Q: What does r²SCAN give for an In atom (neighbours O at 2.05, 2.09, 2.18, 2.29 and 2.34 Å; nearest metal In at 3.20 Å; 2.47 Å from the defect) at an O vacancy (charge +2; the missing O was bonded to 4 In and 1 Zn; nearest metals In at 2.3 Å, In at 2.3 Å, Zn at 2.4 Å, In at 2.4 Å and In at 2.5 Å) in non-crystalline In-Zn oxide of metal composition In:Zn = 2:1 (remark: such values missed their lab check, which had only other elements; a learned potential made the glass)?
A: The quadrupole coupling C_Q of ¹¹⁵In is -295 MHz and the field-gradient asymmetry η is 0.66.

Q: What does LAK on r2SCAN geometries give for an In atom (bonded to 6 O at 2.03 to 2.41 Å) in am-In₂O₃ (melt-quench model no. 6, without defects) (remark: such values missed their lab check, which had only other elements; a learned potential made the glass)?
A: The quadrupole coupling C_Q of ¹¹⁵In is 287 MHz.

Q: What does r²SCAN give for an In atom (bonded to 6 O; to 5 O without the defect; 3.76 Å from the defect) at an O vacancy with one H 2.3 Å away (charge -1; as H on metal; the missing O was bonded to 3 In; the metals nearest to the vacant site are In at 1.3 Å, In at 2.0 Å, In at 2.5 Å, In at 3.7 Å and In at 3.8 Å) in non-crystalline In-Ga oxide of metal composition In:Ga = 3:1 (remark: such values missed their lab check, which had only other elements; a learned potential made the glass; the structure isn't a minimum in HSE06; it may ionize in a larger cell; metals trap two of the electrons, and in HSE06 such forms are almost never as stable as charge +1)?
A: The quadrupole coupling C_Q of ¹¹⁵In is -344 MHz and the field-gradient asymmetry η is 0.51.

Q: What does LAK on r2SCAN geometries give for an In atom (bonded to 6 O and 1 H; to 7 O without the defect; 2.31 Å from the defect) at an O vacancy with one H 4.1 Å away (charge -1; as H on metal; the missing O was bonded to 1 In and 2 Ga; the metals nearest to the vacant site are In at 1.6 Å, In at 1.6 Å, In at 2.9 Å, In at 3.2 Å and Ga at 3.5 Å) in amorphous In-Ga oxide (In:Ga = 2:1) (remark: such values missed their lab check, which had only other elements; a learned potential made the glass; metals trap two of the electrons, and in HSE06 such forms are almost never as stable as charge +1)?
A: The quadrupole coupling C_Q of ¹¹⁵In is 195 MHz.